Calculated properties

an O vacancy with added 2 H near the interface of orthorhombic Hf0.5Zr0.5O2(100) on amorphous Al2O3, 0.0 Å into the amorphous Al2O3 from interface 1
functional: HISS
remark: one site in one model; a lower structure may be missing; the passivant doesn't stay bonded at the defect; a nearby site is lower; a lower state of another sort isn't counted; its depth differs with its charge; not checked against measurements
binding energy (positive if bound) relative to 2 free H atoms (Fermi level at the VBM of orthorhombic Hf0.5Zr0.5O2): 11.95 eV
binding energy (positive if bound) relative to 2 free H atoms (Fermi level at mid-gap of orthorhombic Hf0.5Zr0.5O2): 5.50 eV